Relaxed structures from a DFT study of interstitial H at the threading edge (a-type) dislocation in AlN (P63mc)

They can include metastable forms and reference structures, such as a clean host or a free molecule. Learned potentials proposed many of the starting structures, and made any amorphous part.

The defect in the dipole's cell (Al340HN340, charge +1), relaxed in r2SCAN:
681
Lattice="26.4386 0 -0.0002 1.6211 26.9622 -0.0001 0 0 9.9566" pbc="T T T"
Al 18.091 19.374 0.005
Al 23.997 21.793 0.026
Al 19.965 22.068 0.019
N 8.996 9.062 1.817
N 23.637 18.932 1.772
N 20.947 19.162 1.83
N 18.898 0.195 1.905
N 22.167 0.154 1.901
N 25.467 0.25 1.898
N 2.354 0.416 1.896
N 15.578 0.379 1.901
N 5.677 0.589 1.897
N 12.259 0.575 1.9
N 8.97 0.667 1.9
N 20.555 2.825 1.895
N 23.789 2.828 1.895
N 0.623 2.926 1.894
N 17.309 2.91 1.897
N 3.939 3.093 1.896
N 14.007 3.089 1.899
N 7.301 3.302 1.899
N 10.652 3.305 1.9
N 19 5.526 1.891
N 22.179 5.48 1.889
N 25.367 5.515 1.89
N 2.153 5.636 1.894
N 15.795 5.651 1.897
N 5.448 5.851 1.902
N 12.51 5.871 1.904
N 8.988 6.249 1.929
N 20.662 8.194 1.881
N 23.725 8.18 1.88
N 17.622 8.3 1.882
N 26.781 8.264 1.879
N 3.345 8.448 1.876
N 14.638 8.486 1.878
N 6.224 8.738 1.853
N 11.771 8.765 1.853
N 22.203 10.883 1.872
N 25.189 10.927 1.871
N 19.226 10.973 1.875
N 1.7 11.103 1.872
N 16.291 11.167 1.877
N 4.603 11.359 1.868
N 13.389 11.396 1.87
N 7.497 11.617 1.853
N 10.492 11.628 1.854
N 20.741 13.63 1.867
N 23.687 13.585 1.862
N 26.612 13.752 1.866
N 17.834 13.851 1.876
N 3.074 14.013 1.873
N 14.92 14.064 1.876
N 6 14.231 1.867
N 8.995 14.312 1.865
N 11.99 14.253 1.869
N 22.229 16.256 1.86
N 25.111 16.37 1.854
N 19.366 16.521 1.87
N 1.545 16.672 1.876
N 16.452 16.741 1.881
N 4.487 16.874 1.874
N 13.503 16.908 1.877
N 7.483 16.982 1.873
N 10.503 16.993 1.874
N 26.37 19.321 1.884
N 18.067 19.402 1.888
N 2.886 19.509 1.877
N 5.915 19.629 1.879
N 15.089 19.559 1.884
N 8.983 19.679 1.88
N 12.052 19.655 1.882
N 24.111 21.79 1.911
N 20.118 21.941 1.872
N 27.388 22.041 1.896
N 16.899 22.143 1.894
N 4.177 22.208 1.891
N 7.374 22.309 1.889
N 10.55 22.333 1.89
N 13.72 22.275 1.893
N 22.136 24.413 1.919
N 25.499 24.526 1.906
N 18.76 24.637 1.905
N 2.401 24.713 1.897
N 15.451 24.836 1.9
N 5.698 24.875 1.894
N 8.956 24.968 1.895
N 12.195 24.955 1.897
H 23.668 19.929 2.039
Al 25.839 21.08 2.446
Al 18.918 2.014 2.476
Al 22.17 1.97 2.475
Al 25.444 2.052 2.474
Al 2.313 2.21 2.474
Al 15.623 2.182 2.477
Al 5.65 2.393 2.475
Al 12.296 2.383 2.476
Al 8.976 2.482 2.475
Al 20.579 4.627 2.476
Al 23.779 4.629 2.475
Al 0.566 4.721 2.476
Al 17.371 4.713 2.477
Al 3.839 4.881 2.478
Al 14.112 4.883 2.479
Al 7.196 5.091 2.499
Al 10.755 5.1 2.497
Al 19.106 7.324 2.478
Al 22.189 7.276 2.477
Al 25.281 7.31 2.477
Al 1.914 7.426 2.479
Al 16.056 7.446 2.481
Al 4.916 7.616 2.481
Al 13.073 7.638 2.482
Al 7.747 7.924 2.486
Al 10.257 7.942 2.489
Al 20.689 9.982 2.477
Al 23.709 9.966 2.475
Al 17.698 10.096 2.478
Al 26.718 10.055 2.475
Al 3.238 10.243 2.474
Al 14.758 10.287 2.475
Al 6.137 10.513 2.47
Al 11.861 10.539 2.471
Al 8.998 10.76 2.468
Al 22.202 12.656 2.474
Al 25.195 12.702 2.472
Al 19.227 12.756 2.476
Al 1.7 12.89 2.471
Al 16.308 12.964 2.475
Al 4.605 13.146 2.471
Al 13.396 13.183 2.474
Al 7.517 13.366 2.474
Al 10.479 13.378 2.474
Al 23.703 15.336 2.47
Al 20.723 15.392 2.473
Al 26.634 15.524 2.466
Al 17.837 15.642 2.477
Al 3.083 15.803 2.473
Al 14.923 15.855 2.477
Al 6.015 16.003 2.474
Al 11.98 16.026 2.476
Al 8.996 16.081 2.475
Al 22.227 17.987 2.461
Al 25.117 18.111 2.459
Al 19.42 18.297 2.481
Al 1.483 18.467 2.473
Al 16.519 18.531 2.484
Al 4.438 18.657 2.474
Al 13.54 18.692 2.478
Al 7.463 18.762 2.474
Al 10.51 18.772 2.475
Al 18.386 21.161 2.5
Al 2.625 21.28 2.466
Al 15.258 21.34 2.48
Al 5.808 21.41 2.471
Al 12.115 21.44 2.475
Al 8.968 21.464 2.473
Al 23.87 23.577 2.458
Al 20.381 23.742 2.496
Al 27.227 23.827 2.467
Al 17.043 23.932 2.483
Al 4.093 23.994 2.472
Al 7.348 24.099 2.473
Al 10.57 24.124 2.474
Al 13.789 24.066 2.477
Al 22.152 26.268 2.476
Al 25.458 26.337 2.47
Al 18.817 26.445 2.482
Al 2.35 26.506 2.473
Al 15.497 26.636 2.477
Al 5.671 26.671 2.473
Al 8.957 26.768 2.473
Al 12.216 26.757 2.475
Al 21.408 20.803 2.561
N 7.715 7.836 4.339
N 10.288 7.846 4.34
N 9 10.73 4.325
N 7.526 13.347 4.349
N 10.473 13.358 4.35
N 23.708 15.322 4.344
N 20.706 15.37 4.348
N 22.217 17.947 4.318
N 25.082 18.108 4.333
N 18.916 2.031 4.387
N 22.171 1.987 4.386
N 25.445 2.077 4.384
N 2.314 2.238 4.385
N 15.623 2.203 4.388
N 5.654 2.42 4.389
N 12.294 2.406 4.391
N 8.976 2.504 4.391
N 20.58 4.638 4.38
N 23.778 4.643 4.379
N 0.562 4.739 4.379
N 17.375 4.725 4.382
N 3.834 4.903 4.384
N 14.118 4.9 4.386
N 7.215 5.125 4.391
N 10.743 5.129 4.393
N 19.112 7.321 4.37
N 22.19 7.278 4.37
N 25.276 7.312 4.369
N 1.9 7.42 4.366
N 16.072 7.435 4.369
N 4.885 7.592 4.36
N 13.106 7.609 4.362
N 20.687 9.975 4.364
N 23.71 9.962 4.363
N 26.722 10.044 4.362
N 17.694 10.08 4.366
N 3.243 10.225 4.362
N 14.755 10.265 4.365
N 6.142 10.486 4.351
N 11.859 10.51 4.352
N 22.2 12.648 4.357
N 19.214 12.738 4.361
N 25.205 12.691 4.356
N 1.715 12.873 4.36
N 16.296 12.944 4.366
N 4.62 13.125 4.359
N 13.385 13.162 4.361
N 26.646 15.511 4.351
N 17.829 15.623 4.367
N 3.092 15.785 4.362
N 14.916 15.838 4.368
N 6.022 15.99 4.36
N 11.975 16.013 4.362
N 8.997 16.07 4.359
N 19.444 18.281 4.365
N 1.464 18.446 4.364
N 16.535 18.52 4.375
N 4.43 18.649 4.369
N 13.547 18.685 4.373
N 7.461 18.758 4.368
N 10.511 18.769 4.37
N 21.628 20.804 4.39
N 25.791 21.054 4.399
N 18.471 21.17 4.401
N 2.6 21.283 4.386
N 15.286 21.345 4.389
N 5.798 21.418 4.38
N 12.124 21.445 4.381
N 8.968 21.471 4.378
N 23.858 23.645 4.392
N 20.394 23.723 4.403
N 27.217 23.843 4.389
N 17.059 23.941 4.395
N 4.087 24.013 4.385
N 7.347 24.116 4.383
N 10.572 24.139 4.383
N 13.796 24.08 4.388
N 22.147 26.286 4.395
N 25.46 26.368 4.389
N 2.349 26.533 4.386
N 18.819 26.459 4.394
N 5.672 26.697 4.386
N 15.499 26.656 4.391
N 8.959 26.79 4.386
N 12.217 26.777 4.388
Al 5.437 5.86 4.938
Al 12.524 5.878 4.938
Al 8.991 6.306 4.859
Al 8.998 9.002 4.938
Al 22.214 16.199 4.95
Al 18.891 0.23 4.965
Al 22.169 0.188 4.965
Al 25.475 0.288 4.964
Al 2.359 0.449 4.963
Al 15.573 0.408 4.966
Al 5.681 0.616 4.961
Al 12.256 0.599 4.963
Al 8.97 0.688 4.961
Al 20.554 2.847 4.963
Al 17.306 2.936 4.962
Al 23.792 2.853 4.961
Al 0.626 2.955 4.96
Al 3.94 3.122 4.958
Al 14.006 3.114 4.96
Al 7.302 3.33 4.952
Al 10.651 3.33 4.953
Al 19.004 5.536 4.96
Al 22.18 5.492 4.96
Al 25.365 5.529 4.959
Al 2.146 5.649 4.954
Al 15.804 5.66 4.955
Al 20.662 8.189 4.963
Al 23.725 8.177 4.962
Al 17.624 8.29 4.963
Al 26.78 8.259 4.962
Al 3.341 8.434 4.962
Al 14.644 8.468 4.963
Al 6.229 8.703 4.952
Al 11.766 8.727 4.953
Al 22.201 10.87 4.965
Al 25.197 10.912 4.963
Al 19.216 10.954 4.965
Al 1.714 11.082 4.962
Al 16.279 11.143 4.964
Al 4.619 11.334 4.959
Al 13.376 11.37 4.961
Al 7.511 11.586 4.957
Al 10.482 11.598 4.958
Al 20.726 13.602 4.966
Al 23.694 13.559 4.964
Al 26.632 13.726 4.963
Al 17.815 13.823 4.966
Al 3.096 13.986 4.961
Al 14.902 14.039 4.965
Al 6.018 14.208 4.961
Al 11.977 14.231 4.963
Al 8.997 14.295 4.96
Al 25.129 16.325 4.965
Al 19.35 16.489 4.973
Al 1.565 16.643 4.963
Al 16.44 16.716 4.97
Al 4.5 16.855 4.966
Al 13.493 16.89 4.968
Al 7.488 16.97 4.965
Al 10.5 16.981 4.965
Al 20.963 19.127 5.019
Al 26.357 19.286 4.972
Al 18.086 19.38 4.98
Al 2.875 19.493 4.972
Al 15.096 19.547 4.976
Al 5.912 19.624 4.968
Al 12.053 19.65 4.97
Al 8.983 19.678 4.967
Al 24.186 21.928 5.008
Al 16.922 22.149 4.986
Al 27.388 22.063 4.977
Al 4.175 22.223 4.968
Al 7.374 22.321 4.966
Al 10.552 22.342 4.967
Al 13.726 22.283 4.971
Al 22.126 24.466 4.971
Al 25.516 24.582 4.967
Al 2.407 24.745 4.967
Al 18.761 24.66 4.981
Al 5.702 24.9 4.965
Al 15.45 24.857 4.971
Al 8.958 24.987 4.964
Al 12.194 24.973 4.966
Al 23.599 18.775 5.065
Al 20.2 21.93 5.062
N 6.224 8.737 6.831
N 11.77 8.765 6.831
N 8.996 9.062 6.795
N 22.203 10.881 6.85
N 25.191 10.925 6.849
N 4.603 11.36 6.846
N 13.389 11.397 6.848
N 7.497 11.617 6.832
N 10.492 11.629 6.832
N 20.738 13.621 6.843
N 23.69 13.577 6.839
N 26.609 13.76 6.847
N 6 14.231 6.846
N 8.995 14.312 6.844
N 11.99 14.253 6.847
N 22.228 16.208 6.805
N 25.1 16.389 6.835
N 23.575 19.012 6.848
N 26.362 19.309 6.844
N 18.897 0.203 6.882
N 22.166 0.155 6.88
N 25.463 0.244 6.877
N 2.352 0.413 6.875
N 15.577 0.382 6.879
N 5.676 0.588 6.876
N 12.26 0.574 6.879
N 8.97 0.666 6.878
N 20.555 2.826 6.873
N 23.789 2.828 6.873
N 0.622 2.924 6.873
N 17.309 2.913 6.876
N 3.939 3.092 6.874
N 14.006 3.09 6.877
N 7.301 3.301 6.877
N 10.652 3.304 6.879
N 19 5.527 6.87
N 22.179 5.481 6.867
N 25.367 5.515 6.868
N 2.153 5.635 6.872
N 15.794 5.651 6.875
N 5.448 5.85 6.88
N 12.51 5.871 6.882
N 8.988 6.249 6.908
N 20.662 8.193 6.859
N 23.726 8.179 6.858
N 17.621 8.3 6.86
N 26.781 8.264 6.857
N 3.345 8.449 6.854
N 14.638 8.487 6.857
N 19.225 10.971 6.853
N 1.7 11.105 6.851
N 16.291 11.168 6.856
N 17.835 13.853 6.857
N 3.074 14.013 6.85
N 14.92 14.065 6.854
N 19.374 16.527 6.862
N 1.544 16.67 6.852
N 16.454 16.742 6.859
N 4.485 16.873 6.852
N 13.504 16.908 6.856
N 7.482 16.982 6.852
N 10.503 16.993 6.853
N 21.005 19.167 6.888
N 18.084 19.402 6.863
N 2.878 19.505 6.857
N 5.912 19.628 6.858
N 15.096 19.557 6.864
N 8.983 19.679 6.859
N 12.054 19.654 6.861
N 23.991 21.779 6.861
N 20.156 21.936 6.923
N 27.36 22.031 6.876
N 16.92 22.134 6.886
N 4.17 22.205 6.869
N 7.372 22.308 6.867
N 10.552 22.332 6.868
N 13.727 22.272 6.872
N 22.133 24.432 6.893
N 25.484 24.509 6.883
N 18.762 24.647 6.891
N 2.395 24.706 6.876
N 15.455 24.834 6.88
N 5.696 24.874 6.873
N 8.956 24.967 6.873
N 12.196 24.954 6.875
Al 6.137 10.513 7.448
Al 11.861 10.54 7.449
Al 8.998 10.76 7.447
Al 4.605 13.146 7.45
Al 23.704 15.326 7.45
Al 22.453 20.548 7.396
Al 25.818 21.037 7.449
Al 18.494 21.174 7.426
Al 2.616 21.276 7.45
Al 15.276 21.339 7.449
Al 5.805 21.409 7.45
Al 20.385 23.689 7.443
Al 18.918 2.018 7.454
Al 22.17 1.97 7.453
Al 25.442 2.049 7.453
Al 2.312 2.208 7.453
Al 15.622 2.184 7.454
Al 5.649 2.392 7.453
Al 12.296 2.383 7.454
Al 8.976 2.482 7.453
Al 20.579 4.627 7.454
Al 23.779 4.628 7.453
Al 0.565 4.719 7.454
Al 17.371 4.714 7.455
Al 3.839 4.881 7.456
Al 14.111 4.884 7.457
Al 7.196 5.091 7.477
Al 10.755 5.1 7.475
Al 19.106 7.324 7.457
Al 22.19 7.276 7.455
Al 25.281 7.31 7.455
Al 1.913 7.425 7.458
Al 16.056 7.446 7.459
Al 4.915 7.616 7.46
Al 13.072 7.638 7.46
Al 7.747 7.924 7.464
Al 10.257 7.942 7.468
Al 20.689 9.981 7.455
Al 23.71 9.966 7.453
Al 17.698 10.095 7.456
Al 26.718 10.054 7.454
Al 3.237 10.244 7.453
Al 14.758 10.287 7.454
Al 22.203 12.653 7.451
Al 25.196 12.699 7.451
Al 19.225 12.752 7.454
Al 1.698 12.895 7.451
Al 16.309 12.966 7.454
Al 13.397 13.184 7.452
Al 7.517 13.366 7.452
Al 10.479 13.378 7.452
Al 20.721 15.378 7.453
Al 26.626 15.537 7.451
Al 17.841 15.649 7.456
Al 3.08 15.802 7.452
Al 14.926 15.857 7.455
Al 6.014 16.004 7.453
Al 11.981 16.026 7.454
Al 8.996 16.081 7.453
Al 22.214 17.906 7.45
Al 25.074 18.149 7.454
Al 19.462 18.333 7.458
Al 1.471 18.461 7.455
Al 16.538 18.537 7.457
Al 4.434 18.656 7.453
Al 13.546 18.692 7.455
Al 7.462 18.762 7.453
Al 10.512 18.773 7.453
Al 12.119 21.439 7.452
Al 8.968 21.463 7.451
Al 23.826 23.608 7.458
Al 27.218 23.819 7.454
Al 17.057 23.925 7.45
Al 4.09 23.992 7.451
Al 7.347 24.098 7.451
Al 10.571 24.123 7.452
Al 13.793 24.064 7.453
Al 22.143 26.272 7.453
Al 25.453 26.33 7.454
Al 18.818 26.447 7.45
Al 2.348 26.502 7.453
Al 15.5 26.635 7.453
Al 5.67 26.669 7.451
Al 8.957 26.768 7.452
Al 12.217 26.757 7.452
N 19.112 7.32 9.349
N 22.19 7.277 9.348
N 25.277 7.311 9.347
N 1.9 7.419 9.344
N 16.072 7.435 9.347
N 4.885 7.592 9.338
N 13.106 7.61 9.34
N 7.715 7.837 9.318
N 10.288 7.846 9.319
N 20.686 9.973 9.343
N 23.711 9.96 9.341
N 26.723 10.043 9.34
N 17.693 10.079 9.344
N 3.243 10.226 9.34
N 14.755 10.266 9.343
N 6.142 10.486 9.329
N 11.859 10.51 9.33
N 8.999 10.73 9.304
N 22.201 12.642 9.336
N 19.212 12.733 9.34
N 25.207 12.685 9.335
N 1.712 12.877 9.338
N 16.297 12.946 9.344
N 4.619 13.126 9.337
N 13.385 13.163 9.34
N 7.526 13.347 9.327
N 10.473 13.358 9.328
N 23.712 15.306 9.325
N 20.71 15.355 9.333
N 26.635 15.521 9.333
N 17.834 15.631 9.345
N 3.088 15.786 9.341
N 14.919 15.839 9.346
N 6.02 15.99 9.338
N 11.975 16.012 9.34
N 8.996 16.07 9.337
N 22.227 17.855 9.297
N 25.064 18.124 9.308
N 19.463 18.309 9.344
N 1.457 18.447 9.346
N 4.427 18.649 9.347
N 7.46 18.758 9.347
N 10.511 18.769 9.348
N 18.917 2.034 9.366
N 22.171 1.985 9.364
N 25.443 2.071 9.362
N 2.313 2.236 9.363
N 15.621 2.209 9.366
N 5.654 2.419 9.367
N 12.293 2.407 9.369
N 8.976 2.504 9.369
N 20.581 4.637 9.358
N 23.779 4.641 9.357
N 0.561 4.737 9.357
N 17.375 4.726 9.36
N 3.834 4.903 9.362
N 14.117 4.902 9.364
N 7.214 5.125 9.37
N 10.743 5.129 9.371
N 16.543 18.522 9.354
N 13.547 18.684 9.351
N 22.525 20.57 9.357
N 25.784 21.043 9.369
N 18.457 21.165 9.372
N 2.596 21.284 9.363
N 15.278 21.342 9.363
N 5.796 21.418 9.358
N 12.122 21.445 9.358
N 8.967 21.471 9.356
N 23.828 23.609 9.38
N 20.385 23.751 9.382
N 27.211 23.838 9.368
N 17.057 23.945 9.373
N 4.085 24.013 9.363
N 7.347 24.116 9.361
N 10.572 24.139 9.362
N 13.795 24.08 9.366
N 22.144 26.284 9.377
N 25.453 26.348 9.369
N 2.348 26.529 9.364
N 18.816 26.48 9.368
N 5.671 26.696 9.364
N 15.498 26.659 9.368
N 8.959 26.79 9.364
N 12.216 26.777 9.366
Al 8.991 6.306 9.837
Al 18.893 0.235 9.944
Al 22.17 0.184 9.942
Al 25.47 0.278 9.941
Al 2.358 0.447 9.941
Al 15.568 0.419 9.944
Al 5.68 0.616 9.939
Al 12.255 0.601 9.941
Al 8.969 0.688 9.939
Al 20.556 2.847 9.941
Al 17.307 2.937 9.94
Al 23.792 2.852 9.94
Al 0.624 2.952 9.938
Al 3.94 3.121 9.936
Al 14.004 3.117 9.938
Al 7.302 3.33 9.931
Al 10.651 3.331 9.931
Al 19.004 5.536 9.938
Al 22.18 5.491 9.939
Al 25.365 5.528 9.937
Al 2.145 5.648 9.933
Al 15.804 5.661 9.934
Al 5.437 5.86 9.916
Al 12.523 5.879 9.916
Al 20.662 8.188 9.941
Al 23.726 8.176 9.94
Al 17.623 8.29 9.942
Al 26.78 8.258 9.94
Al 3.341 8.434 9.94
Al 14.644 8.468 9.941
Al 6.229 8.703 9.931
Al 11.766 8.727 9.931
Al 8.997 9.002 9.917
Al 22.202 10.867 9.943
Al 25.198 10.909 9.942
Al 19.215 10.952 9.944
Al 1.713 11.084 9.94
Al 16.28 11.144 9.942
Al 4.619 11.335 9.938
Al 13.376 11.371 9.94
Al 7.511 11.586 9.936
Al 10.482 11.598 9.936
Al 20.726 13.593 9.945
Al 23.697 13.552 9.943
Al 26.627 13.733 9.938
Al 17.818 13.826 9.942
Al 3.095 13.987 9.939
Al 14.903 14.039 9.943
Al 6.017 14.209 9.94
Al 11.976 14.231 9.941
Al 8.996 14.295 9.939
Al 25.109 16.356 9.933
Al 19.363 16.494 9.937
Al 1.559 16.646 9.941
Al 16.442 16.717 9.948
Al 4.497 16.855 9.943
Al 13.493 16.889 9.946
Al 7.487 16.97 9.943
Al 10.5 16.98 9.943
Al 23.545 18.967 9.851
Al 21.041 19.095 9.908
Al 2.871 19.495 9.947
Al 5.911 19.624 9.946
Al 12.053 19.649 9.947
Al 8.982 19.677 9.945
Al 27.36 22.05 9.945
Al 4.171 22.222 9.945
Al 16.886 22.156 9.948
Al 7.373 22.321 9.944
Al 10.551 22.342 9.945
Al 13.72 22.283 9.947
Al 25.494 24.543 9.948
Al 2.401 24.739 9.944
Al 18.734 24.705 9.949
Al 5.701 24.9 9.943
Al 15.444 24.863 9.947
Al 8.958 24.987 9.942
Al 12.193 24.974 9.944
Al 22.224 16.171 9.955
Al 26.34 19.287 9.952
Al 15.096 19.544 9.951
Al 22.139 24.465 9.953
